formula	space group	system	functional	remark	energy of formation [eV]
Al6WTi	C2/m	neutral nitrogen in an interstitial position (N_i), 24-atom cell, from the pure elements	DFT (r2SCAN)	doubtful	0.01
AlGaIn4N6	P3	neutral oxygen in an interstitial position (O_i), 36-atom cell, from the pure elements	DFT (r2SCAN)	-	0.42
Al8NiZr2	P4/mmm	neutral aluminum vacancy (V_Al) (site 2 of 3), 33-atom cell, from the pure elements	TM	doubtful: it includes the strain energy of another functional's geometry	1.53
Al6CuTa	P4/mmm	neutral copper vacancy (V_Cu), 32-atom cell, from the pure elements	r2SCAN+SOC	-	1.10
GaIn6ScN8	Pm	neutral indium interstitial (In_i), 32-atom cell, from the pure elements	DFT-PBEsol	-	5.88
Ga3InAs3Sb	Pm	neutral arsenic vacancy (V_As) (next to 3 Ga and 1 In), 32-atom cell, from the pure elements	PET-OMAD-S (machine-learned potential)	-	2.55
Al4Ag6Y	P-6m2	neutral silver interstitial (Ag_i), 33-atom cell, from the pure elements	r2SCAN+SOC	doubtful: it includes the strain energy of another functional's geometry	1.62
MgB2S4	I4/m	neutral sulfur vacancy (V_S), 56-atom cell, from the pure elements	SG4	doubtful: it includes the strain energy of another functional's geometry	3.52